DFT results

Compound & Space group & System & Method & Remark & Result \\
\hline
Fe3Ir & P63/mmc & - & vdW-DF3-opt2 & - & theoretical band gap 0.0 eV \\
monoclinic ordered CaBiO2I0.25Br0.75 & Cm & - & PBEsol & - & hole effective mass (harmonic mean over directions) 1.786 m_0 \\
SiC & P-4m2 & +0.5% biaxial strain in the (001) plane & r2SCAN & - & out-of-plane strain normal to (001) -0.329 % \\
hexagonal CsCoBr3 & P6_3/mmc & - & PBEsol & - & density of electronic states g(E) within roughly 0.2 eV on either side of the Fermi level 0.907 states/eV per atom; spin polarisation of the electronic states near the Fermi level -83.92 %; maximum atom-resolved spin moment 2.371 μB \\
monoclinic V2Se3SH2 & Cm & - & r²SCAN+D3(BJ) & - & V/N 14 A^3/atom \\
tetragonal Sb4GaN4As & I-4m2 & in the In4GaN4As lattice & r2SCAN & doubtful & density of electronic states g(E) within roughly 0.2 eV on either side of the Fermi level 0.396 states/eV per atom \\
hexagonal NiCoPd3Al & P-6m2 & - & TASK & - & density of electronic states g(E) within roughly 0.2 eV on either side of the Fermi level 0.620 states/eV per atom; spin polarisation of the electronic states near the Fermi level -53.92 %; maximum atom-resolved spin moment 2.349 μB \\
HfZr & P-6m2 & +3% biaxial strain in the (0001) plane, other dimensions held & r2SCAN & - & lowest zone-centre optic mode frequency (negative when imaginary) 96.56 cm^-1 \\